Simulation summary

Within DFT (r2SCAN), the (001) surface of alpha-Na2PtO3 in C2/c is found to have an ionization potential of 1.29 eV.

Within DFT (r2SCAN), the (100) surface of GeP4Sn in Pbam is found to have an ionization potential of 5.49 eV.

The (011) surface of As2Rb6S4Se3Te in P21/m was studied in DFT (r2SCAN), where its ionization potential equals 4.90 eV.

Within DFT (r2SCAN), the (-111) surface of O6TiZr2 in P-1 is found to have an ionization potential of 7.46 eV.

Within DFT (r2SCAN), the (01-12) surface of La2O9Tc3 in P-3c1 is found to have an ionization potential of 3.55 eV.

Within DFT (r2SCAN), the (111) surface of cubic F6K2Si is found to have an ionization potential of 8.30 eV.

The (10-10) surface of Be2C in P63mc was studied in DFT (r2SCAN), where its ionization potential equals 3.79 eV.

The (100) surface of Mg2O4Si in Fd-3m was studied in DFT (r2SCAN), where its ionization potential equals 7.73 eV.

The (10-14) surface of Cs2FI in R-3m was studied in DFT (r2SCAN), where its ionization potential equals 5.02 eV.

Within DFT (r2SCAN), the (11-20) surface of Ba2CaCs6I12 in R-3 is found to have an ionization potential of 5.46 eV.

Within r²SCAN+U, the (11-2) surface of MnFeF5 in C2/c is found to have an ionization potential of 7.13 eV.

Within DFT (r2SCAN), the (110) surface of ClO4PSn in C2/c is found to have an ionization potential of 8.08 eV.